Calculated properties

- atomic O adsorbed on Ru(0001) precovered with 5.9 O per nm², 1.02 nm² cell: rev-vdW-DF2 shortest bond from adsorbate O to surface Ru 1.97 Å